Simulation summary

[N12] Cd6Se5Te [P31m], (10-10) surface, 19.6 Å film (remark: doubtful: it includes the strain energy of another functional's geometry): surface energy = 0.20 J m-2
[MACE-MPA-0 (machine-learned potential)] monoclinic VNiGe [P21/m], (010) face, 8.1 Å thin film: surface energy = 1.97 J m-2